Simulation summary

Within GW (G0W0@PBE), BeS [Fm-3m] is found to have a calculated lowest direct bandgap of 5.199 eV. Pb₂HfTiO₆ [R3m] was studied in LDA, where its heat of formation equals -2.7 eV atom⁻¹.